Simulation summary

aqueous [Bi(NH2OH)(OH)(H2O)5]²⁺, capped octahedral, singlet, ligand bound by 1 amine N, protonated at O on N; ligand, in any protonation state: hydroxylamine by B3LYP-D4/C-PCM with 12 explicit outer waters -> mean bond length from Bi to the ligand's amine N 2.524 Å, mean bond length from Bi to hydroxide 2.217 Å, mean bond length from Bi to water 2.580 Å, number of hydrogen bonds donated to the outer waters 12, number of hydrogen bonds accepted from the outer waters 5